r²SCAN-D4//ωB97X-D3(BJ) run on gas-phase dissociative ionization e⁻ + AsMe2(SMe) → AsMe(SMe)⁺ + CH3 + 2 e⁻ (remark: not checked against measurements) finished: thermodynamic energy threshold E_thr at 0 K = 9.47 eV
ωB97M-V//ωB97X-D3(BJ) run on gas-phase dissociative ionization e⁻ + AlCl3(NHMe2) → AlCl2(NHMe2)⁺ + Cl + 2 e⁻ (remark: not checked against measurements) finished: thermodynamic energy threshold E_thr at 0 K = 11.24 eV
B2GP-PLYP-D3(BJ)//ωB97X-D3(BJ) run on the gas-phase ion-pair formation e⁻ + HfCpH3 → HfCpH2⁺ + H⁻ + e⁻ (remark: not checked against measurements) finished: thermodynamic energy threshold E_thr at 0 K = 9.12 eV
B2GP-PLYP-D3(BJ)//ωB97X-D3(BJ) run on gas-phase dissociative electron attachment e⁻ + ZrH(NHMe)3 → Zr(NHMe)3⁻ + H (remark: not checked against measurements) finished: thermodynamic energy threshold E_thr at 0 K = 2.94 eV
B2GP-PLYP-D3(BJ)//ωB97X-D3(BJ) run on gas-phase dissociative attachment (e + SnCl₄(NH₃) → NH₃ + SnCl₄⁻) (remark: not checked against measurements) finished: thermodynamic energy threshold E_thr at 0 K = -1.85 eV
PBE0-D3(BJ)//ωB97X-D3(BJ) run on gas-phase dissociative ionization e⁻ + Zr(SiH3)(OMe)3 → Zr(OMe)3⁺ + SiH3 + 2 e⁻ (remark: not checked against measurements) finished: thermodynamic energy threshold E_thr at 0 K = 8.48 eV
ωB97M-V//ωB97X-D3(BJ) run on F-loss channel forming PFCl⁻ in DEA to gaseous PF₂Cl (remark: not checked against measurements) finished: thermodynamic energy threshold E_thr at 0 K = 4.13 eV
PBE0-D3(BJ)//ωB97X-D3(BJ) run on the gas-phase ion-pair formation e⁻ + IrMe2 → IrMe⁺ + CH3⁻ + e⁻ (remark: not checked against measurements) finished: thermodynamic energy threshold E_thr at 0 K = 10.97 eV
ωB97M-V//ωB97X-D3(BJ) run on gas-phase dissociative ionization e⁻ + InMe(OAc) → InMe + OAc⁺ (rearranged) + 2 e⁻ (remark: not checked against measurements) finished: thermodynamic energy threshold E_thr at 0 K = 10.56 eV
ωB97M-V//ωB97X-D3(BJ) run on gas-phase ion-pair formation e⁻ + SbH2Et → SbH2⁻ + C2H5⁺ + e⁻ (remark: not checked against measurements) finished: thermodynamic energy threshold E_thr at 0 K = 8.92 eV
ωB97M-V//ωB97X-D3(BJ) run on gas-phase dissociative ionization e⁻ + Ru(CO)4(SMe2) → Ru(CO)3(SMe2) + CO⁺ + 2 e⁻ (remark: not checked against measurements) finished: thermodynamic energy threshold E_thr at 0 K = 15.37 eV
PBE0-D3(BJ)//ωB97X-D3(BJ) run on gas-phase ion-pair formation e⁻ + GeMeCl → GeCl⁺ + CH3⁻ + e⁻ (remark: not checked against measurements) finished: thermodynamic energy threshold E_thr at 0 K = 10.15 eV
B2GP-PLYP-D3(BJ)//ωB97X-D3(BJ) run on gas-phase dissociative ionization e⁻ + AlMeBr → AlBr⁺ + CH3 + 2 e⁻ (remark: not checked against measurements) finished: thermodynamic energy threshold E_thr at 0 K = 10.39 eV
ωB97M-V//ωB97X-D3(BJ) run on gas-phase dissociative ionization e⁻ + SiH2(NHtBu) → SiH(NHtBu) + H⁺ + 2 e⁻ (remark: not checked against measurements) finished: thermodynamic energy threshold E_thr at 0 K = 15.47 eV
B2GP-PLYP-D3(BJ)//ωB97X-D3(BJ) run on the gas-phase dissociative electron attachment e⁻ + SnO(OH) → SnO⁻ + OH (remark: not checked against measurements) finished: thermodynamic energy threshold E_thr at 0 K = 1.10 eV
r²SCAN-D4//ωB97X-D3(BJ) run on gas-phase dissociative ionization e⁻ + Ni(dmamp) → Ni⁺ + dmamp + 2 e⁻, dmamp: 1-dimethylamino-2-methyl-2-propoxo (remark: not checked against measurements; the double hybrid and the other functionals disagree) finished: thermodynamic energy threshold E_thr at 0 K = 11.82 eV
B2GP-PLYP-D3(BJ)//ωB97X-D3(BJ) run on dipolar dissociation (DD) channel e⁻ + MoCl₃(NH₂) → Cl⁻ + [MoCl₂(NH₂)]⁺ + e⁻ (gas phase) (remark: not checked against measurements) finished: thermodynamic energy threshold E_thr at 0 K = 8.12 eV
ωB97M-V//ωB97X-D3(BJ) run on the gas-phase ion-pair formation e⁻ + GaCl(NMe2) → Ga(NMe2)⁺ + Cl⁻ + e⁻ (remark: not checked against measurements) finished: thermodynamic energy threshold E_thr at 0 K = 6.20 eV
r²SCAN-D4//ωB97X-D3(BJ) run on ion-pair production in the gas phase (e + MnI(CO)₂ → CO⁺ + MnI(CO)⁻ + e) (remark: not checked against measurements) finished: thermodynamic energy threshold E_thr at 0 K = 13.12 eV
r²SCAN-D4//ωB97X-D3(BJ) run on gas-phase ion-pair formation e⁻ + InMe2(OMe) → InMe2⁺ + OCH3⁻ + e⁻ (remark: not checked against measurements) finished: thermodynamic energy threshold E_thr at 0 K = 7.66 eV
B2GP-PLYP-D3(BJ)//ωB97X-D3(BJ) run on gas-phase dissociative attachment (e + HfCl₃(NH₂) → NH₂⁻ + HfCl₃) (remark: not checked against measurements) finished: thermodynamic energy threshold E_thr at 0 K = 4.02 eV
CCSD(T)//ωB97X-D3(BJ) run on the gas-phase dissociative ionization e⁻ + YCl2(SMe) → YCl2 + SMe⁺ + 2 e⁻ (remark: not checked against measurements) finished: thermodynamic energy threshold E_thr at 0 K = 12.99 eV
r²SCAN-D4//ωB97X-D3(BJ) run on gas-phase dissociative attachment (e + TaCl₄(NSi₂H₆) → NSi₂H₆⁻ + TaCl₄) (remark: not checked against measurements) finished: thermodynamic energy threshold E_thr at 0 K = 0.92 eV
ωB97M-V//ωB97X-D3(BJ) run on gas-phase DI channel e⁻ + SnClI₃ → 2e⁻ + SnClI₂⁺ + I (remark: not checked against measurements) finished: thermodynamic energy threshold E_thr at 0 K = 10.23 eV